DFT results

orthorhombic CdPuO4 [No. 65] by r2SCAN -> distance to the next valence band of its spin 0.60 eV